(110) HfS surface in I41md, 17.9 Å thick film by HISS → computed energy band gap 0.4 eV
(11-20) ZnAlSbTe surface in R3m, 4.3 Å thick film by r2SCAN meta-GGA → surface energy σ 0.4 J/m²
Tl2Cu2SnSe4 in Fmm2, (110) surface, 4.0 Å film by HISS → computed lowest direct bandgap 1.997 eV
NbW2S4Te2 in P1, neutral Te vacancy (site 2 of 2), 36-atom cell by r2SCAN meta-GGA → D(E) averaged from about 0.4 eV below to about 0.4 eV above EF 0.361 states/eV per atom
(010) HgZnSe2 surface in Cm, 8.3 Å thick film by HSE06 hybrid DFT → computed energy band gap 1.9 eV
Te2As2S in P-1, two-dimensional crystal, 1 ML by HISS → EA 4.8 eV
(100) GdCu2Si2 surface in I4/mmm, 5.9 Å thick film by r2SCAN meta-GGA → spin polarisation of the electronic states near the Fermi level 24.18 %, largest atomic spin magnetic moment 6.939 μ_B
ZrMoSi4C6 in Pmm2, Hf substituting for Zr, 1 in 4 by HSE06 hybrid DFT (remark: doubtful: the cell isn't fully relaxed) → D(E) averaged from about 0.4 eV below to about 0.4 eV above EF 0.124 states/eV per atom
Sr2AlBiO6 in I4/m, neutral O vacancy (6-fold site), 30-atom cell, from the pure elements by r2SCAN meta-GGA → formation energy E_f 2.8 eV
ZrTiSe4 in P2/m, Rh-on-Zr substitution (RhZr), on 1 of 4 sublattice sites by r2SCAN+D3(BJ) → D(E) averaged from about 0.4 eV below to about 0.4 eV above EF 0.245 states/eV per atom
(100) MgHgZnS3 surface in Imm2, 7.9 Å thick film by HSE06 hybrid DFT → ionisation energy 6.4 eV
ZrMoN2 in Pnma by r2SCAN meta-GGA → D(E) averaged from about 0.4 eV below to about 0.4 eV above EF 0.296 states/eV per atom